Computed values

Q: What does optB88-vdW give for La2Co3 [Cmce, no. 64] (+2.4% strain applied along the [001] axis)?
A: The magnetic moment is 0.33 μB/atom.

Q: What does PBE give for a sheet of CrSBr (+2.4% uniaxial strain in its plane, at right angles to a shortest lattice vector, other dimensions held)?
A: The magnetic moment is 1.00 μB/atom.

Q: What does PBEsol give for Mg4CePtAg2 [R-3m, no. 166] (-1.5% strain applied along the [11-20] axis)?
A: The magnetic moment is 0.13 μB/atom.

Q: What does LDA give for Sr2ZrRuO6 [I4/m] (+1% uniaxial strain along [100])?
A: The magnetic moment is 0.20 μB/atom.